DFT results

a-InGaZnO4 cooled at a rate of 3 × 10¹² K/s, Zn atom (bonded to 5 O; 2.87 Å from the defect) at interstitial H (charge -1; as H on metal; nearest metals In at 1.8 Å, Ga at 2.7 Å, Zn at 2.9 Å, Ga at 2.9 Å and In at 2.9 Å); HSE06 on r²SCAN geometries (remark: such values missed their lab check; a learned potential made the glass; usually not the lowest form at this charge; includes a lasting rearrangement of the glass; the sign means little, as η is near 1); electric quadrupole interaction constant C_Q(⁶⁷Zn) -18.6 MHz